First-principles data

Crystal	Case	Functional	Remark	Mean S-Co ICOHP (added S bonded to 1 Co and 2 Si, with at least one of those over 0.6 Å above it) [eV]	Mean S-Co bond order ICOBI (added S bonded to 1 Co and 2 Si, with at least one of those over 0.6 Å above it)	Mean S-Si ICOHP (added S bonded to 1 Co and 2 Si, with at least one of those over 0.6 Å above it) [eV]	Mean S-Si bond order ICOBI (added S bonded to 1 Co and 2 Si, with at least one of those over 0.6 Å above it)
initially adsorbate-free CoSi₂(111) with an outermost Si-Co-Si trilayer, bearing 12.8 adsorbed S atoms per nm²	periodic surface cell, 1.10 nm² in area	r2SCAN+rVV10	a rebuilt layer, which a real surface needn't reach; from a provisional projection	-1.62	0.25	-5.79	0.78